DFT results

In4Sb3As (P-43m) by revPBE (remark: doubtful) => highest Γ-point phonon frequency of the simulation cell 169.1 1/cm
GeFe2O4 (I41/amd), In substituting for Ge, 1 in 4 by MS2 (remark: doubtful: it includes the strain energy of another functional's geometry) => substitution energy E$_{sub}$ 0.3 eV
MoSTe (R3m, no. 160), 2D slab, 1 layer thick by r²SCAN+rVV10 => theoretical E$_{g}$ 1.1 eV
GeSi$_{2}$ (P1, no. 1), Sb substitutional on Ge (next to 1 Ge and 3 Si), substituted fraction x = 1/8 by DFT-r2SCAN (remark: doubtful: it includes the strain energy of another functional's geometry) => substitution energy E$_{sub}$ 1.1 eV
Si$_{3}$H, Sb substitutional on Si (site 2 of 3) in a sheet, substituted fraction x = 1/24 by DFT-PBE (remark: doubtful) => work function φ 3.5 eV
NiCo$_{2}$Si$_{6}$ (Immm, no. 71), (100) facet, 3.8 Å thin film by DFT-PBE => specific surface energy 1.5 J/m^2
hexagonal LaCl3 (P63/m) by SevenNet-0 (machine-learned potential) => V/N 27 Å3/atom
VMo3Te8 (Pm) by r²SCAN+D3(BJ) => avg. distance from Te to its 3 NNs 2.736 Å
ordered Si$_{1.5}$Ge$_{0.5}$C (P3m1, no. 156), neutral Ge on the C site (site 2 of 2), calculated in a cell of 24 atoms by GFN1-xTB (tight binding) => mean density of states in a window of roughly ±0.4 eV centred on E$_{F}$ 0.122 states/eV per atom
GaMg$_{6}$Sb (Pmm2, no. 25), neutral vacancy on the Sb sublattice, calculated in a cell of 32 atoms by DFT-PBE => mean density of states in a window of roughly ±0.4 eV centred on E$_{F}$ 0.417 states/eV per atom
BiSbTe$_{3}$ (P2$_{1}$/m, no. 11) by PBE+D3(BJ) => mean interlayer spacing ⟨d⟩ 10.17 Å
keatite (SiO2) (P43212), (001) surface, 4.6 Å film by DFT-PBEsol => average nearest-neighbor distance 1.572 Å, slab thickness d between the centres of the outermost atoms 4.170 Å, shortest interatomic distance 1.529 Å
lonsdaleite germanium, (0001) facet, 6.7 Å slab, dangling bonds saturated with H by rSCAN (remark: doubtful: it includes the strain energy of another functional's geometry) => surface energy γ relative to the bulk crystal and gas-phase H$_{2}$ 0.251 J/m^2
Pt$_{2}$Si$_{3}$ (P6$_{3}$/mmc, no. 194), (0001) facet, 18.1 Å thin film by DFT (LDA) => theoretical E$_{g}$ 0.0 eV
Ca2N (R-3m), (11-20) surface, 3.6 Å film by r²SCAN+rVV10 (remark: doubtful: it includes the strain energy of another functional's geometry) => specific surface energy 0.8 J/m^2
scandium orthotantalate (C2/m, no. 12), (001) facet, 19.5 Å thin film by DFT-PBE => CBM depth below vacuum 3.2 eV